Computed values

Formula; Space group; System; lab value; Functional; Remark; Result
C40 VSi2; -; Ti substituting for vanadium (Ti_V), doped with 16.7% titanium; -; GGA-PBE; -; mean density of states in a window of roughly ±0.4 eV centred on EF 0.431 states/eV per atom
(001) ullmannite-type NiSbSe surface; -; 9.0 Å thick film; -; WC; -; calculated energy band gap 0.00 eV
Sn; Fm-3m; (110) surface, 8.5 Å film; Sn (I41/amd): mean surface energy = 0.68 J/m² (polycrystal); BLYP; doubtful: it includes the strain energy of another functional's geometry; surface energy 0.09 J m⁻²
Hf2Zr3N5; C2/m; neutral N vacancy (site 3 of 3), 30-atom cell; -; GGA-PBEsol; -; "average outward displacement of the defect's nearest neighbors 0.054 Å; maximum host-atom displacement 0.063 Å"
rock-salt LiCl; Fm-3m; (110) surface, 5.4 Å film; bulk LiCl (NaCl structure, Fm-3m): band gap = 9.5 eV (approximate value); PBE+D3; -; calculated minimum direct band gap 4.605 eV
(10-10) HgTe surface; P3221; 13.7 Å thick film; HgTe (F-43m): electron affinity = 5.5 eV; WC; -; EA 3.75 eV
(100) InNiAg surface; I4mm; 7.9 Å thick film; -; r2SCAN meta-GGA; -; surface energy 1.19 J m⁻²
InAgTeSe; Pmm2; -; -; GGA-PBEsol; -; "theoretical density 5.932 g cm⁻³; mean nearest-neighbour (NN) spacing 2.647 Å; average distance between Te and its 4 nearest neighbours 2.764 Å; average distance between Se and its 4 nearest neighbours 2.626 Å"
GeSb2Se4; R3m; sheet, 1 layer; -; r²SCAN+rVV10; doubtful; EA 4.67 eV
ordered Sc0.75Al0.25N; R-3m; -; -; r²SCAN+D3(BJ)-ATM; -; enthalpy of formation -2.01 eV per atom
VTiSiGe; Pmm2; -; -; GGA-PBE; -; "mean density of states in a window of roughly ±0.4 eV centred on EF 0.706 states/eV per atom; Voigt–Reuss–Hill shear modulus 50.28 GPa; E_Hill 134.9 GPa; Poisson's ratio (Hill) 0.342"
AlB2P2As; Imm2; -; -; GGA-PBE; -; calculated HOMO-LUMO gap 0.195 eV
ordered Ge0.5Sn0.25Si0.25O2; P1; -; -; GGA-PBEsol; -; enthalpy of formation -1.90 eV per atom
HgCd2Be2Te5; Cm; Sb substituting for Te (Sb_Te) (next to 1 Cd and 3 Hg), 1-in-15 replacement; -; DFT-LDA; -; "a-axis length 7.373 Å; length of lattice vector b 4.262 Å; c lattice constant 18.08 Å; mean dopant–neighbour distance over the 4 closest atoms 2.670 Å; volume change per atom -0.630 %"
(110) CuW surface; P4/mmm; 14.9 Å thick film; -; GGA-PBEsol; -; electron work function 4.49 eV
(11-20) Ga2NAs surface; P3m1; 5.4 Å thick film; -; GGA-PBEsol; -; EA 4.54 eV
corundum-type In2O3; R-3c; (0001) surface, 7.4 Å film; -; GGA-PBE; -; surface energy 0.97 J m⁻²
AlSb; F-43m; neutral Sb vacancy, 32-atom cell; -; GGA-PBE; -; "average outward displacement of the defect's nearest neighbors -0.297 Å; maximum host-atom displacement 0.297 Å"
Pb6S5Se; P2/m; In substituting for Pb (site 1 of 4), 1 in 12; -; LDA (VWN); -; "calculated largest eigenvalue gap in the neighborhood of the Fermi level 0.288 eV; calculated HOMO-LUMO gap 0.000 eV"
VCl3; R-3; free-standing 2D crystal, 1L; -; r2SCAN meta-GGA; -; VBM depth below vacuum 6.55 eV
Zn2MgAs2P4; P-42m; -; -; PET-MAD-S 1.6 (machine-learned potential); -; mean atomic volume 20.6 Å³/atom
Zn6S5Se; P3m1; neutral Zn vacancy (V_Zn) (site 2 of 6), calculated in a cell of 36 atoms; -; GGA-PBEsol; doubtful: the moment doesn't fit the electron count, so bands are partly filled on this k-mesh; "cell spin magnetic moment 0.529 μ_B; highest spin moment of any atom 0.054 μ_B"
SnLiCl3; R3c; -; -; mBJ; -; "calculated largest eigenvalue gap in the neighborhood of the Fermi level 4.307 eV; calculated HOMO-LUMO gap 4.307 eV"
Nb2WMo2; Fmm2; (010) surface, 6.8 Å film; -; GGA-PBEsol; -; calculated energy band gap 0.00 eV